Computed values

compound & symmetry & case & theory & remark & result \\
\hline
a-Al$_{2}$O$_{3}$ with a surface OH coverage of 7.2 per nm² & - & tricarbonyl(cycloheptatriene)molybdenum adsorbed on a full inhibitor layer of acetic acid (bound by AcOH + OH* → C2H3O2* + H2O; 5.4 per nm²), less one molecule per cell,, 1.11 nm² of surface per supercell & ωB97M-V//r2SCAN+rVV10 & not checked against measurements; one patch of a glass that a learned potential made; the reference layer relaxed to a lower form; the slab has a lower form & molecular adsorption energy (negative if bound) -0.97 eV \\
gas-phase dissociative electron attachment e⁻ + InMe2(iPr) → InMe2⁻ + iPr & - & - & B2GP-PLYP-D3(BJ)//ωB97X-D3(BJ) & not checked against measurements & thermochemical threshold energy at 0 K 1.02 eV \\
clean C54-TiSi$_{2}$(001) & - & reaction [C4H9S]* + MoCl5 → Cl* + [C4H9S]MoCl4 at a full inhibitor layer of butanethiol (bound by BuSH → C4H9S* + H*; 5.1 per nm²), 1.57 nm² of surface per supercell & r2SCAN+rVV10 & not checked against measurements; from a constrained structure, not a true saddle; other bonds change too; the adsorbed precursor is ionized, so this holds only at about one per cell; the slab has a lower form & activation barrier (from the adsorbed state) 1.19 eV \\
CH$_{4}$ adsorbed at the bare (-111) face of monoclinic HfO$_{2}$ & - & molecularly adsorbed at 0.76 per nm² & HSE06-D3//r2SCAN+rVV10 & - & adsorption energy (negative if bound) -0.31 eV \\
bond scission of adsorbed BF$_{3}$ that gives BF$_{2}$* and F* on molybdenum (111) & - & - & harmonic transition-state theory on optB88-vdW//rev-vdW-DF2 & the same calculation in rev-vdW-DF2 missed its lab check on barriers & log10 of the forward rate constant in s⁻¹ (200 °C) 10.0; log10 of the forward rate constant in s⁻¹ (300 °C) 10.6; log10 of the forward rate constant in s⁻¹ (400 °C) 11.0; log10 of the backward rate constant in s⁻¹ (300 °C, per site at unit coverages) 10.9; log10 of the reaction probability per collision from the gas (300 °C) 0.0 \\
NO/CoAl(110) with mixed Al/Co termination & - & - & detailed balance with unit sticking on rev-vdW-DF2 & this method missed its lab check on binding energies & log10 of the desorption rate constant in s⁻¹ (200 °C) -11.8; log10 of the desorption rate constant in s⁻¹ (300 °C) -6.9; log10 of the desorption rate constant in s⁻¹ (400 °C) -3.4 \\
an antiparallel bilayer of SnSe2 in AbC AcB stacking & - & under a vertical pressure of 8 GPa, sites lettered from the bottom, anions in capitals & HSE06 on r2SCAN+rVV10 geometries & not checked against measurements & mean electrostatic potential at the upper layer's atoms minus the lower's 81.7 mV \\
gas-phase dissociative ionization e⁻ + SiMe3(tBu) → SiMe2(tBu)⁺ + CH3 + 2 e⁻ & - & - & ωB97M-V//ωB97X-D3(BJ) & not checked against measurements & thermochemical threshold energy at 0 K 9.93 eV \\
InAs(110) surface without adsorbates & - & reaction Be (adatom) + In (top layer) → Be (top layer) + In (adatom) (an adatom's exchange into the top layer), slab model with a 1.57 nm² lateral cell & transition-state theory on ωB97M-V//r2SCAN+rVV10 & not checked against measurements & log10 of the rate constant of crossing the barrier in s⁻¹ (400 °C) 9.2; log10 of the rate constant of crossing the barrier in s⁻¹ (550 °C) 9.8; log10 of the rate constant of crossing the barrier in s⁻¹ (700 °C) 10.3 \\
OH-terminated amorphous SiO$_{2}$ (4.1 OH/nm²) & - & reaction O-H* + O-Si(nPr)(OMe)2* → (O)2Si(nPr)(OMe)* + MeOH (later ligand exchange; following O-H* + Si(nPr)(OMe)3 → O-Si(nPr)(OMe)2* + MeOH; the grafted Si is bonded to one O of the surface), slab model with a 1.45 nm² lateral cell & ωB97M-V//r2SCAN+rVV10 with a CCSD(T) cluster correction & r2SCAN+rVV10 missed its lab check on barriers; one patch of a glass that a learned potential made; the saddle covers only part of the step & activation barrier 1.44 eV; reverse barrier (from the adsorbed products) 1.11 eV \\
bare Pt(111) versus amorphous HfO2 with 6.7 OH per nm² & - & initial uptake of tetrakis(dimethylamido)hafnium after the inhibitor bis(dimethylamino)dimethylsilane (100 Pa; a full layer wherever it stays), precursor at 10 Pa & transition-state theory on r2SCAN+rVV10 (no better than guessing on published processes) & this method missed its lab check on sticking probabilities; first steps on ideal surfaces, not a film's selectivity; one patch of a glass that a learned potential made; the limits are for a further step that takes 1 s or no time; this approach missed its lab check on selectivity; uptake on HfO2 is rough; uptake on Pt(111) may be too high & lower limit of log10 of the uptake rate on Pt(111) over that on HfO2 (150 °C) 10.1; lower limit of log10 of the uptake rate on Pt(111) over that on HfO2 (250 °C) 10.0; lower limit of log10 of the uptake rate on Pt(111) over that on HfO2 (350 °C) 8.8; upper limit of log10 of the uptake rate on Pt(111) over that on HfO2 (150 °C) 15.3; upper limit of log10 of the uptake rate on Pt(111) over that on HfO2 (250 °C) 14.2; upper limit of log10 of the uptake rate on Pt(111) over that on HfO2 (350 °C) 12.4 \\
amorphous In-Zn oxide (In:Zn = 1:3) & - & Zn atom (bonded to 4 O; 3.99 Å from the defect) (the higher in coupling of 2 such) at an O vacancy holding one H (charge -1; as H on metal; the missing O was bonded to 1 In and 3 Zn; nearest metals Zn at 1.5 Å, Zn at 1.7 Å, Zn at 1.8 Å, Zn at 2.6 Å and Zn at 2.9 Å) & LAK on r2SCAN geometries & such values missed their lab check; a learned potential made the glass; metals trap two of the electrons, and in HSE06 such forms are almost never as stable as charge +1 & quadrupole coupling C_Q of ⁶⁷Zn -18.8 MHz \\
TiO$_{2}$ in the rutile structure with Sn occupying 3 of the Ti sites in 8 formula units & - & one quasi-random cell, stress-free, space group Imm2 & HSE06 on r2SCAN+rVV10 geometries & not checked against measurements; functionals give different space groups & calculated band gap 3.6 eV \\
uncovered (0001) face of ruthenium & - & C atom (in CO; bonded to O, and to Ru of the surface) of reacted COS (split into CO (on Ru) and S (on Ru)), surface concentration Γ = 0.99 nm⁻² & RPBE ΔSCF on r2SCAN+rVV10 geometries & not checked against measurements; other products may be lower & core-level C 1s binding-energy shift (relative to C bonded to O and S in gaseous COS, after adding the adsorbate-free surface's work function) -4.72 eV \\
low-density amorphous InGaZnO$_{4}$ (5.53 g/cm³) & - & O atom (bonded to 1 In and 2 Ga; 2.76 Å from the defect) (the lower in coupling of 2 such) at an O vacancy holding one H (charge +1; as H on metal; the missing O was bonded to 2 In, 1 Ga and 1 Zn; nearest metals Ga at 1.7 Å, Zn at 2.0 Å, In at 2.6 Å, In at 2.9 Å and Ga at 3.2 Å) & LAK on r2SCAN geometries & such values missed their lab check; a learned potential made the glass & quadrupole coupling C_Q of ¹⁷O 5.13 MHz \\
Mg(NH$_{2}$) + F channel of gas-phase MgF(NH$_{2}$) dissociation & - & - & ωB97M-V//ωB97X-D3(BJ) & not checked against measurements & bond dissociation energy at 0 K 6.13 eV \\
isolated neutral Ar–Cd diatomic system & - & lowest-lying state found, measured from the free-atom dissociation limit & scalar-relativistic LDA & not checked against measurements & interaction energy (0.7 Å apart) 538.1 eV; interaction energy (0.8 Å apart) 321.2 eV; interaction energy (0.9 Å apart) 199.5 eV; interaction energy (1 Å apart) 129.2 eV; interaction energy (1.1 Å apart) 86.35 eV; interaction energy (1.2 Å apart) 58.71 eV \\
ferroelectric o-phase (Pca21) Hf$_{0.5}$Zr$_{0.5}$O$_{2}$ (001) layer between two grounded O-terminated RuO$_{2}$ (100) contacts & - & 8 cation planes thick, ordered alloy, rutile RuO2 strained to fit the film, abrupt single-domain model, polarization counted from cubic fluorite, polarized from bottom to top, with one O vacancy in the outermost layer at the bottom interface, one per 79 Å², neutral cell, planes counted from the interface that the polarization points away from & r2SCAN+rVV10 & not checked against measurements; the film became distorted at an interface & defect-induced band shift relative to the Fermi level in cation plane 7 -0.07 eV; defect-induced band shift relative to the Fermi level in cation plane 8 -0.04 eV \\
CaCo2Si2 & I4/mmm & r2SCAN structure & HSE06 + Boltzmann transport with a constant relaxation time & the same calculation in r2SCAN missed its lab check on Hall coefficients for a constant mean free path & ordinary weak-field Hall coefficient at 295 K (negative if electron-like) (field along a) 2.75 ×10⁻¹⁰ m³/C; ordinary weak-field Hall coefficient at 295 K (negative if electron-like) (field along c) -0.997 ×10⁻¹⁰ m³/C; ordinary weak-field Hall coefficient at 295 K (negative if electron-like) (averaged over directions) 1.50 ×10⁻¹⁰ m³/C \\
gas-phase ion-pair formation e⁻ + TiMe4 → TiMe3⁺ + CH3⁻ + e⁻ & - & - & CCSD(T)//ωB97X-D3(BJ) & not checked against measurements & thermochemical threshold energy at 0 K 9.63 eV \\
cleavage of the AsO(OH)–OH bond in gas-phase AsO(OH)$_{2}$ & - & - & B2GP-PLYP-D3(BJ)//ωB97X-D3(BJ) & not checked against measurements & bond dissociation energy at 0 K 1.38 eV \\
Ga dangling bond (backed by three N) with added F near the interface of SiO2 on the polar faces of GaN & - & 0.6 Å from the SiO$_{2}$/Ga-face GaN(0001) interface (interface 1), on the GaN side & r2SCAN & one site in one model; the site was built around H, so may be tight; a lower structure may be missing; an unsure charge correction; not checked against measurements & binding energy (positive if bound) relative to interstitial F 4.9 Å into the GaN (Fermi level at the VBM of GaN) 2.12 eV \\
Si interstitial inside the layer of free-standing monolayer 2H-WSe$_{2}$ & - & - & HSE06 & the same atoms are lower as another defect; such sites, shapes and spins missed their lab check & net spin moment (charge -1) 1 μB; distance from the Si atom to its nearest neighbour, Se (charge -1) 2.24 Å; Bader charge of the Si atom (charge -1) 1.12 e \\
a-SiBCN containing 8 at.% H (Si$_{28}$B$_{24}$N$_{54}$C$_{8}$H$_{10}$ cell) & - & reaction B-C + HF → B-F + H-C of one molecule with one B-C bond, at one 1.59 Å bond picked for a low transition state, with the attacked B bonded to 2 N and 1 C, and the leaving C to 3 B and 1 Si at angles of 99°, 116° and 126° to the bond, before the molecule comes & r2SCAN+rVV10 & the glass is a bond-switching model & Bader charge of the attacked B 2.14 e; Bader charge of the leaving C -2.58 e \\